Calculated properties

Within HSE06 with spin–orbit coupling, an InGaAs (In content 31.25%)/InGaP (In content 68.75%) heterostructure on InP(001) is found to have a conduction band offset ΔE$_{c}$ (positive if lower in In$_{0.3125}$Ga$_{0.6875}$As) of 0.361 eV, a valence band offset ΔE$_{v}$ (positive if lower in In$_{0.6875}$Ga$_{0.3125}$P) of 0.380 eV, a theoretical band gap E$_{g}$ of In$_{0.3125}$Ga$_{0.6875}$As of 0.589 eV and a theoretical band gap E$_{g}$ of In$_{0.6875}$Ga$_{0.3125}$P of 1.33 eV. GaSb/In0.625Ga0.375As on GaSb(001) was studied in HSE06 with spin–orbit coupling, where its conduction band offset ΔE$_{c}$ (positive if lower in GaSb) equals -0.842 eV, its valence band offset ΔE$_{v}$ (positive if lower in In$_{0.625}$Ga$_{0.375}$As) equals 0.421 eV, its theoretical band gap E$_{g}$ of GaSb equals 0.589 eV and its theoretical band gap E$_{g}$ of In$_{0.625}$Ga$_{0.375}$As equals 0.168 eV. Within HSE06 with spin–orbit coupling, a gallium arsenide/In$_{0.75}$Al$_{0.25}$As$_{0.0625}$P$_{0.9375}$ heterostructure on GaAs(001) is found to have a conduction band offset ΔE$_{c}$ (positive if lower in GaAs) of 0.169 eV, a valence band offset ΔE$_{v}$ (positive if lower in In$_{0.75}$Al$_{0.25}$As$_{0.0625}$P$_{0.9375}$) of 0.450 eV, a theoretical band gap E$_{g}$ of GaAs of 1.30 eV and a theoretical band gap E$_{g}$ of In$_{0.75}$Al$_{0.25}$As$_{0.0625}$P$_{0.9375}$ of 1.92 eV. Al0.1875Ga0.8125N/In0.3125Al0.625Ga0.0625N on Al0.1875Ga0.8125N(0001) was studied in HSE06 with spin–orbit coupling, where its conduction band offset ΔE$_{c}$ (positive if lower in Al$_{0.1875}$Ga$_{0.8125}$N) equals -0.549 eV, its theoretical band gap E$_{g}$ of Al$_{0.1875}$Ga$_{0.8125}$N equals 3.60 eV and its theoretical band gap E$_{g}$ of In$_{0.3125}$Al$_{0.625}$Ga$_{0.0625}$N equals 2.91 eV. Within HSE06 with spin–orbit coupling, a ZnCdSe (Zn content 37.5%)/Zn$_{0.25}$Cd$_{0.1875}$Mg$_{0.5625}$Se heterostructure on InP(001) is found to have a conduction band offset ΔE$_{c}$ (positive if lower in Zn$_{0.375}$Cd$_{0.625}$Se) of 0.618 eV, a valence band offset ΔE$_{v}$ (positive if lower in Zn$_{0.25}$Cd$_{0.1875}$Mg$_{0.5625}$Se) of 0.462 eV, a theoretical band gap E$_{g}$ of Zn$_{0.375}$Cd$_{0.625}$Se of 1.62 eV and a theoretical band gap E$_{g}$ of Zn$_{0.25}$Cd$_{0.1875}$Mg$_{0.5625}$Se of 2.70 eV. Within HSE06 with spin–orbit coupling, In0.0625Al0.875Ga0.0625As0.6875Sb0.3125/Al0.9375Ga0.0625As on In0.25Al0.75As(001) is found to have a conduction band offset ΔE$_{c}$ (positive if lower in In$_{0.0625}$Al$_{0.875}$Ga$_{0.0625}$As$_{0.6875}$Sb$_{0.3125}$) of -0.145 eV, a valence band offset ΔE$_{v}$ (positive if lower in Al$_{0.9375}$Ga$_{0.0625}$As) of 0.418 eV, a theoretical band gap E$_{g}$ of In$_{0.0625}$Al$_{0.875}$Ga$_{0.0625}$As$_{0.6875}$Sb$_{0.3125}$ of 1.55 eV and a theoretical band gap E$_{g}$ of Al$_{0.9375}$Ga$_{0.0625}$As of 1.82 eV. Within a dielectric-dependent hybrid with spin–orbit coupling, a Ca$_{0.5}$Pb$_{0.5}$HfO$_{3}$/potassium niobate heterostructure on KNbO$_{3}$(001) (remark: this method failed a lab check: barrier for electrons) is found to have a conduction band offset ΔE$_{c}$ (positive if lower in Ca$_{0.5}$Pb$_{0.5}$HfO$_{3}$) of -2.41 eV. a cadmium selenide/ZnSeTe (Te content 62.5%) heterostructure on ZnTe(001) was studied in HSE06 with spin–orbit coupling, where its conduction band offset ΔE$_{c}$ (positive if lower in CdSe) equals 0.943 eV, its valence band offset ΔE$_{v}$ (positive if lower in ZnSe$_{0.375}$Te$_{0.625}$) equals -0.587 eV, its theoretical band gap E$_{g}$ of CdSe equals 1.38 eV and its theoretical band gap E$_{g}$ of ZnSe$_{0.375}$Te$_{0.625}$ equals 1.74 eV. Within HSE06 with spin–orbit coupling, a gallium arsenide/In$_{0.3125}$Al$_{0.25}$Ga$_{0.4375}$As$_{0.0625}$P$_{0.9375}$ heterostructure on In$_{0.3125}$Al$_{0.25}$Ga$_{0.4375}$As$_{0.0625}$P$_{0.9375}$(001) is found to have a conduction band offset ΔE$_{c}$ (positive if lower in GaAs) of 0.174 eV, a valence band offset ΔE$_{v}$ (positive if lower in In$_{0.3125}$Al$_{0.25}$Ga$_{0.4375}$As$_{0.0625}$P$_{0.9375}$) of 0.608 eV, a theoretical band gap E$_{g}$ of GaAs of 1.36 eV and a theoretical band gap E$_{g}$ of In$_{0.3125}$Al$_{0.25}$Ga$_{0.4375}$As$_{0.0625}$P$_{0.9375}$ of 2.14 eV. an InAlP (In content 75%)/InGaAs (In content 43.75%) heterostructure on In$_{0.4375}$Ga$_{0.5625}$As(110) was studied in HSE06 with spin–orbit coupling, where its conduction band offset ΔE$_{c}$ (positive if lower in In$_{0.75}$Al$_{0.25}$P) equals -0.547 eV, its valence band offset ΔE$_{v}$ (positive if lower in In$_{0.4375}$Ga$_{0.5625}$As) equals -0.546 eV, its theoretical band gap E$_{g}$ of In$_{0.75}$Al$_{0.25}$P equals 1.80 eV and its theoretical band gap E$_{g}$ of In$_{0.4375}$Ga$_{0.5625}$As equals 0.708 eV. In0.0625Ga0.9375P/Al0.8125Ga0.1875P on Al0.8125Ga0.1875P(001) was studied in HSE06 with spin–orbit coupling, where its conduction band offset ΔE$_{c}$ (positive if lower in In$_{0.0625}$Ga$_{0.9375}$P) equals -0.474 eV, its valence band offset ΔE$_{v}$ (positive if lower in Al$_{0.8125}$Ga$_{0.1875}$P) equals 0.511 eV, its theoretical band gap E$_{g}$ of In$_{0.0625}$Ga$_{0.9375}$P equals 2.21 eV and its theoretical band gap E$_{g}$ of Al$_{0.8125}$Ga$_{0.1875}$P equals 2.24 eV. Within HSE06 with spin–orbit coupling, an In$_{0.4375}$Al$_{0.375}$Ga$_{0.1875}$As/AlAsP (P content 18.75%) heterostructure on GaAs(001) is found to have a conduction band offset ΔE$_{c}$ (positive if lower in In$_{0.4375}$Al$_{0.375}$Ga$_{0.1875}$As) of 0.0260 eV, a valence band offset ΔE$_{v}$ (positive if lower in AlAs$_{0.8125}$P$_{0.1875}$) of 0.587 eV, a theoretical band gap E$_{g}$ of In$_{0.4375}$Al$_{0.375}$Ga$_{0.1875}$As of 1.35 eV and a theoretical band gap E$_{g}$ of AlAs$_{0.8125}$P$_{0.1875}$ of 1.96 eV. GaP/In0.1875Al0.4375Ga0.375P on In0.125Ga0.875P(001) was studied in HSE06 with spin–orbit coupling, where its conduction band offset ΔE$_{c}$ (positive if lower in GaP) equals -0.142 eV, its valence band offset ΔE$_{v}$ (positive if lower in In$_{0.1875}$Al$_{0.4375}$Ga$_{0.375}$P) equals 0.253 eV, its theoretical band gap E$_{g}$ of GaP equals 2.07 eV and its theoretical band gap E$_{g}$ of In$_{0.1875}$Al$_{0.4375}$Ga$_{0.375}$P equals 2.18 eV. Ba0.5Ca0.5TiO3/Ba0.5Pb0.5SnO3 on KTaO3(001) was studied in a dielectric-dependent hybrid with spin–orbit coupling (remark: this method failed a lab check: barrier for electrons), where its conduction band offset ΔE$_{c}$ (positive if lower in Ba$_{0.5}$Ca$_{0.5}$TiO$_{3}$) equals -0.122 eV. NaNbO3/Ca0.5Pb0.5Hf0.25Ge0.75O3 on LaGaO3(001) was studied in a dielectric-dependent hybrid with spin–orbit coupling (remark: this method failed a lab check: barrier for electrons), where its conduction band offset ΔE$_{c}$ (positive if lower in NaNbO$_{3}$) equals 1.25 eV. Si0.3125Ge0.6875/Si0.6875Ge0.3125 on Si(110) was studied in HSE06 with spin–orbit coupling, where its conduction band offset ΔE$_{c}$ (positive if lower in Si$_{0.3125}$Ge$_{0.6875}$) equals -0.0470 eV, its valence band offset ΔE$_{v}$ (positive if lower in Si$_{0.6875}$Ge$_{0.3125}$) equals 0.402 eV, its theoretical band gap E$_{g}$ of Si$_{0.3125}$Ge$_{0.6875}$ equals 0.492 eV and its theoretical band gap E$_{g}$ of Si$_{0.6875}$Ge$_{0.3125}$ equals 0.848 eV.